First-principles data

hydrogenated a-SiCN containing 39 atom % H (Si36N22C28H54 supercell), reaction Si-N + HBr → Si-Br + H-N of one molecule with one Si-N bond, one representative 1.77 Å bond, attacked Si coordinated by 3 N and 1 C, leaving N by 3 Si at 118° and 122° to that bond by rev-vdW-DF2 on r2SCAN+rVV10 geometries (remark: not checked against measurements; the glass is a bond-switching model; the molecule is no longer intact at the start) -> initial-state energy (molecule next to the bond) referenced to the free gas and the bare glass -0.71 eV
organosilica glass (SiCOH) with Si:CH3 = 3:2 (model composition Si27C18O45H54), reaction Si-CH3 + HBr → Si-Br + CH4 of one molecule with one Si-CH3 bond, attack on Si bonded to 3 O and 1 C, cleaving one 1.85 Å bond to C that carries 3 H and 1 Si, at 111°, 111° and 111° to that bond, site chosen for low product energy by r2SCAN+rVV10 (remark: not checked against measurements; the glass is a bond-switching model) -> initial-state energy (molecule next to the bond) referenced to the free gas and the bare glass -0.11 eV
hydrogenated amorphous silicon-carbon alloy (a-SiC:H) with 42 at.% H (model composition Si40C44H60), reaction Si-Si + H2O → Si-OH + H-Si of one molecule with one Si-Si bond, at one 2.39 Å bond picked for a low transition state, with the attacked Si bonded to 2 C and 2 Si, and the leaving Si to 1 H, 2 C and 1 Si at angles of 98°, 116° and 116° to the bond by PBE0-D3(BJ) on r2SCAN+rVV10 geometries (remark: not checked against measurements; the glass is a bond-switching model) -> initial-state energy (molecule next to the bond) referenced to the free gas and the bare glass -0.18 eV
amorphous SiBCN with 8 at.% H (Si28B24N54C8H10 model), reaction B-N + H2O → B-OH + H-N of one molecule with one B-N bond, for a typical B–N bond of 1.51 Å, with 2 N and 1 C neighbors on the attacked B and 1 B and 2 Si on the leaving N, whose other bonds make angles of 124° and 140° with this bond by PBE0-D3(BJ) on r2SCAN+rVV10 geometries (remark: not checked against measurements; the glass is a bond-switching model; this glass's gap and easiest reactions may be those of defects) -> initial-state energy (molecule next to the bond) referenced to the free gas and the bare glass -0.50 eV